Calculated properties

DFT-PBEsol gives the band of the O-H stretch of weakly hydrogen-bonded OH bonded to Si (mixed with the O-H stretch of OH bonded to Si; the higher in wavenumber of 2 such; one mode per cell) at the reacting site after the step O-SiMe3* + AlMe3 → O-AlMe2* + SiMe4 (earlier: SiMe3(NMe2) binds at O-H and loses NMe2 as HNMe2) on OH-terminated α-cristobalite SiO2(101) with 4.9 single Si-OH groups per nm² (slab model with a cell area of 1.6 nm²) (remark: such values missed their lab check in r2SCAN+rVV10; the product may have lower forms) a harmonic vibrational wavenumber ν̃ of 3616 cm-1.